ordered In3.75Ga0.25Bi (space group P4/mmm, #123) was studied in r2SCAN+rVV10, where its interband ε2 (0.5 eV) equals 200, its interband ε2 (0.75 eV) equals 98, its interband ε2 (1 eV) equals 72, its interband ε2 (1.25 eV) equals 49, its interband ε2 (1.5 eV) equals 37 and its interband ε2 (2 eV) equals 24.

Within r²SCAN, Sc4Rh2PtAu (space group R-3m) is found to have an interband ε2 (0.5 eV) of 48, an interband ε2 (0.75 eV) of 29, an interband ε2 (1 eV) of 11, an interband ε2 (1.25 eV) of 6.1, an interband ε2 (1.5 eV) of 6.9 and an interband ε2 (2 eV) of 7.1.

MgIr3In2 (space group P4/mmm, #123) was studied in r²SCAN, where its interband ε2 (3 eV) equals 12 and its interband ε2 (5 eV) equals 6.2.

La5PdGa4 (space group P4/mmm, #123) was studied in r²SCAN, where its interband ε2 (0.5 eV) equals 46, its interband ε2 (0.75 eV) equals 50, its interband ε2 (1 eV) equals 52, its interband ε2 (1.25 eV) equals 48, its interband ε2 (1.5 eV) equals 34 and its interband ε2 (2 eV) equals 20.